At the PBE0-D3(BJ)/SMD//B3LYP-D4 level, Si–H cleavage through NH3-assisted water attack on SiF3-H in aqueous solution (3 additional explicit water molecules, 1 M etchant, associative mechanism) (remark: this method missed its lab check; no saddle was found, so a constrained structure stands in for it; in ωB97M-V/SMD it lies below a neighboring minimum, so is no barrier from that side) shows a G_rel of the 1st TS (Si–O formation with 2-fold H transfer, 25 °C, separated reactants as reference) of 32.0 kJ mol⁻¹.

At the RPBE level, interfacial Ru in the Mo(110)/Ta-TaN(0001) coincidence interface (Ta-terminated TaN, WC structure type) (area per solute 1.05 nm², supercell with 15:14 surface cells, rotation angle 0.4°, in-plane strains in TaN of 1.4% and -0.7%) (remark: not checked against measurements; an idealized interface, with no sites tried inside the TaN) shows an E_seg,min (from a bulk Mo substitutional site, negative if bound) of -0.56 eV.

At the HSE06 (partly with r2SCAN force constants) + T-matrix and Boltzmann transport level, Pb substituting for In in indium arsenide (InAs) (net charge +1 per defect, number density 1 x 10^20/cm^3, scattering by free charge carriers excluded) (remark: the same calculation in r2SCAN missed its lab check on dopants that give free carriers) shows a ⟨τph-def⁻¹⟩ at 0.5 THz (mass difference only) of 0.041 ns⁻¹, a ⟨τph-def⁻¹⟩ at 1 THz (mass difference only) of 1.7 ns⁻¹, a ⟨τph-def⁻¹⟩ at 1.5 THz (mass difference only) of 31 ns⁻¹ and a ⟨τph-def⁻¹⟩ at 2 THz (mass difference only) of 12 ns⁻¹.

At the r2SCAN with HSE06 band edges level, Er substituting for Zn in ordered Mg0.5Zn0.5O [Pmc21] (ordered alloy, μ(Er) = 0 eV, μ(Zn) = 0 eV, with μ = 0 for each pure element) (remark: the guest's 4f shell is frozen; not checked against measurements) shows a defect formation energy ΔHD,q (q = +1, EF = EV) of -6.57 eV and a defect formation energy at mid-gap of -4.64 eV.

At the DFT-r2SCAN level, the complex formed by In substituting for Ga and Be substituting for Ga in monoclinic gallium oxide (charge -1, on the Ga site with 4 O at 1.84 to 1.87 Å and the Ga site with 6 O at 1.94 to 2.07 Å, atom: In with 6 O at 2.08 to 2.27 Å, part of the defect) shows a ground-state partial charge on indium from Bader analysis of 1.96 e.

According to DFT-HSE06, a Si dangling bond (backed by three O) with added OH near the interface of SiO2 on Si0.5Ge0.5(001) strained to Si (3.2 Å into the a-SiO2 from interface 2) (remark: one site in one model; the site was built around H, so may be tight; a lower structure may be missing; not checked against measurements) has a passivation reaction energy (exothermic negative), exchanging atoms with O2 and H2 gas molecules, Fermi level at mid-gap of Si0.5Ge0.5 of -5.48 eV and a ΔE_pass for H2O → 1/2 H2 passivation (exothermic < 0), EF at midgap of Si0.5Ge0.5 of -2.86 eV.

According to r2SCAN+rVV10, the reaction Na-O + H2 → Na-H + H-O of one molecule with one Na-O bond in amorphous Na2Si2O5 (at one 2.24 Å bond picked as typical, with the attacked Na bonded to 5 O, and the leaving O to 1 Si and 3 Na at angles of 86°, 116° and 120° to the bond, at the transition state) (remark: a learned potential made the glass; other bonds change too; the attacked bond doesn't fully break) has a Na–O distance (attacked atom to leaving atom) of 2.31 Å, a distance of the molecule's attacking hydrogen atom from the attacked sodium atom of 2.25 Å, a H···H distance (attacking atom of the molecule to transferred atom) of 1.11 Å and a d(O_leaving–H_transferred) of 1.16 Å.

According to dielectric-dependent range-separated hybrid r2SCAN, GaSe (monolayer, freestanding) with CH in place of one selenium atom (remark: such values missed their lab check) has a trap level Et − Ev (+1/0) of 0.66 eV, a trap depth Ec − Et (+1/0) of 3.08 eV, an absolute (+1/0) transition level (vacuum level = 0) of -6.13 eV, a trap level Et − Ev (0/-1) of 1.16 eV, a trap depth Ec − Et (0/-1) of 2.58 eV and an absolute (0/-1) transition level (vacuum level = 0) of -5.63 eV.

At the DFT-HSE06 level, the complex formed by La substituting for Hf and La substituting for Hf in zircon-type hafnium silicate (charge -1, spin 1/2, about C2h symmetry, nucleus: La with 8 O at 2.27 to 2.50 Å, part of the defect, 2.33 Å from the atom with the most spin, mean of 2 alike) (remark: the isotropic part lacks core polarization) shows an isotropic hyperfine constant a_iso of ¹³⁹La of -32.6 MHz and an axial component T of the ¹³⁹La A-tensor (A∥ = a_iso + 2T) of 55.0 MHz.

At the rev-vdW-DF2 level, the band of the bend of PH bonded to two In and P (the lower in wavenumber of 2 such; 4 modes per cell) on InP(100)-(2×2), ending in P dimers with one H each (computational cell 1.4 nm² in area) (remark: not checked against measurements) shows an absolute IR intensity A per cell (E-field perpendicular to the surface) of 0.0 km/mol.

At the DD-r2SCAN + one-dimensional multiphonon theory with HSE06 coupling level, Mn on Ga's site next to a vacancy of N in wurtzite GaN [P63mc] (net spin 4 μB at charge +1 and 5 μB at charge 0, in a metastable form at charge +1) (remark: from an extrapolated curve; such values missed their lab check badly, and real capture can be far faster) shows a direct multiphonon-emission cross section for valence-band hole capture at 300 K, q = 0 of 1.3e-17 cm².

At the ωB97X-D3(BJ) level, the gas-phase protolysis Rh(EtCp)(chd) + HCOOH → Rh(HCOO)(chd) + EtCpH (EtCpH: 1-ethylcyclopentadiene, chd: 1,3-cyclohexadiene) shows a reaction entropy change ΔS at 298 K and a pressure of 1 bar of 22.2 J/(mol K) and a zero-point energy correction to the reaction enthalpy of -3.1 kJ mol⁻¹.

According to transition-state theory on HSE06-D3(BJ)//r2SCAN+rVV10, the reaction O-H* + BCl3 → O-BCl2* + HCl (first ligand exchange) on chlorinated α-Al2O3(0001) bearing 5.1 nm⁻² terminal Cl and 5.1 nm⁻² bridging OH (simulation box cross-sectional area: 1.37 nm2) (remark: r2SCAN+rVV10 missed its lab check on barriers) has a base-10 logarithm of the forward reaction rate (s⁻¹ per vacant site) for the gaseous reactant at 1 Torr and 100 °C of -17.5, a base-10 logarithm of the forward reaction rate (s⁻¹ per vacant site) for the gaseous reactant at 1 Torr and 200 °C of -13.2, a base-10 logarithm of the forward reaction rate (s⁻¹ per vacant site) for the gaseous reactant at 1 Torr and 300 °C of -10.3, a base-10 logarithm of the forward reaction rate (s⁻¹ per vacant site) for the gaseous reactant at 1 Torr and 400 °C of -8.2, a log10 of the rate constant (s⁻¹) for reaction from the adsorbed state at 100 °C of -9.9 and a log10 of the rate constant (s⁻¹) for reaction from the adsorbed state at 200 °C of -5.0.

According to ωB97M-V with measured sublimation enthalpies and rev-vdW-DF2's formation energy of the solid, the reaction Cu(hfac)(cod)(g) + 11/6 [AlH(CH3)2]3(g) → CuAl2(s) + AlH2(hfac)(g) + 5/2 Al(CH3)3(g) + cod(g) + 7/2 CH4(g) (cod: 1,5-cyclooctadiene, hfac: hexafluoroacetylacetonate) (remark: this method missed its lab check) has a heat of reaction at 298 K (ΔH) of -1.30 eV.

At the r2SCAN+rVV10 level, the reaction Ge-Ge + HCl → Ge-Cl + H-Ge of one molecule with one Ge-Ge bond in glassy GeSe (at one 2.52 Å bond picked as typical, with the attacked Ge bonded to 4 Ge, and the leaving Ge to 2 Se and 2 Ge at angles of 85°, 114° and 120° to the bond, with the molecule beside it, before it reacts) (remark: a learned potential made the glass) shows a distance between the attacked and leaving Ge atoms of 2.56 Å, a separation between the Ge under attack and the incoming molecule's Cl of 3.79 Å, a distance d(Cl–H) between the molecule's Cl and the H being transferred of 1.34 Å and a d(Ge_leaving–H_transferred) of 3.73 Å.

According to DFT-PBEsol, polar orthorhombic (Pca21) Hf0.5Zr0.5O2 with La on 12.5% of the cation sites and compensating vacancies on 3.12% of the O sites (lattice-matched to the polar phase's (001) plane under -2% biaxial strain, own minimum-energy orientation, cation disorder from a single Hf14Zr14La4O62 SQS) (remark: not checked against measurements) has a shortest cell edge in the pseudocubic setting of 5.004 Å, a pseudocubic lattice parameter bpc, with apc ≤ bpc ≤ cpc of 5.173 Å and a longest cell edge in the pseudocubic setting of 5.311 Å.

According to ωB97M-V//r2SCAN+rVV10, the reaction Hf* + 4 F* + 2 iPrOH(g) → Hf vacancy + HfF2(OiPr)2(g) + 2 HF(g) at a top Hf atom (originally bonded to 6 F) on (100) facet of HfF4 (periodic surface cell, 1.52 nm² in area) (remark: r2SCAN+rVV10 missed its lab check on which materials etch) has an overall energy of reaction per atom etched of 4.37 eV.

According to DFT-r2SCAN, an O atom (bonded to 3 In at 2.00 to 2.05 Å) in amorphous In-Ga mixed oxide with a molar In-to-Ga ratio of 1:1 (melt-quench model no. 6, without defects) (remark: such values missed their lab check; a learned potential made the glass) has a ¹⁷O quadrupole coupling constant (C_Q) of 5.97 MHz and a quadrupole asymmetry parameter η of 0.20.

According to DFT-r2SCAN, interstitial Cl in hafnium diboride (HfB2) [P6/mmm] (at 1 bar Cl2, assuming no compound formation) (remark: not checked against measurements) has a log10 of the equilibrium concentration of dissolved Cl in atoms per host atom at 100 °C of -172.3, a log10 of the equilibrium concentration of dissolved Cl in atoms per host atom at 400 °C of -97.8 and a log10 of the equilibrium concentration of dissolved Cl in atoms per host atom at 800 °C of -63.2.

According to RPBE on rescaled r2SCAN geometries, a free-standing (100) nanofilm (thickness 1.07 nm) of copper (Cu) [Fm-3m] (slab of 6 atomic layers, ordered N adlayer (7.8 atoms/nm²) on the top surface, 300 K, transport along [001]) (remark: not checked against measurements) has a conductance per unit width in the ballistic limit of 8.87 G₀/nm, a ballistic electrical conductance divided by cross-section area of 0.624 ×10¹⁵ S/m², a ballistic conductance per unit area relative to bulk of 0.594, a conductivity relative to bulk at the same constant relaxation time of 0.457 and a G_bal/G_bal,clean along the same crystal direction of 0.635.

At the ωB97M-V/SMD//B3LYP-D4 level, the second intermediate in the aqueous cleavage of the Si-O bond of Si(CF3)(OH)2-OSiH3 (a cluster model of a low-k film or a silane's monolayer) by water (helped by H3PO4) (3 further explicit waters, etchant at 1 mol/L, associative path; at this point: adduct) shows a Wiberg bond order between the central Si and the leaving O of 0.51, a net atomic charge of the silicon centre from intrinsic atomic orbitals of 1.73 e and a leaving-oxygen IAO charge of -0.99 e.

According to LAK ΔSCF on r2SCAN geometries, an O atom (of a hydroxyl; neighbours Ga at 2.05 Å (which has 5 O), In at 2.20 Å (6 O), In at 2.47 Å (5 O); H at 1.000 Å; 1.0 Å from the defect) at interstitial H (charge +1; as a hydroxyl; nearest metals Ga at 2.4 Å, In at 2.6 Å, In at 2.7 Å, In at 2.9 Å and In at 3.1 Å) in amorphous In-Ga oxide (In:Ga = 3:1) (remark: a learned potential made the glass; without the cell's charged background, about 0.2 eV higher per unit of positive charge) has an O 1s chemical shift in binding energy, referenced to the average of all O sites in the defect-free film of 1.33 eV.

At the ωB97X-D3(BJ) level, the transition state of the gas-phase ligand exchange Rh(CH2CHCH2)(CO)2 + SiCl(CH3)3 → RhCl(CO)2 + Si(CH2CHCH2)(CH3)3 (singlet path, step 2 of 2) shows a Si–C distance (bond formed in the reaction) of 2.12 Å and a Mayer bond order of the Si–C bond formed in the reaction of 0.67.

According to HSE06-D3(BJ)//r2SCAN+rVV10, the etch step COF2(g) → COF (on 1 Ge) + F (on 1 Ge) (COF2 breaking its C-F bond) on bare Ge(111), with adatoms and rest atoms (2×2) (simulation box with 1.66 nm² in-plane area) (remark: not checked against measurements) has a ΔE_ads prior to reaction (< 0 when bound) of -0.25 eV and an E(product) − E(separated reactants) of -1.46 eV.